First-principles data

- Nb₂Co₂GeSi (space group Pmc2₁, No. 26): PET-OMat-S (machine-learned potential) average volume per atom 14 Å^3/atom
- YMoN₃ (space group Ama2, No. 40): BEEF-vdW average volume per atom 15 Å^3/atom
- CuCo₂CrO₄ (space group C2/m, No. 12), +2.4% (001) biaxial strain: PBEsol average volume per atom 10 Å^3/atom
- Ru₄Rh₂NiAl₇ (space group C2/m, No. 12): r²SCAN average volume per atom 13 Å^3/atom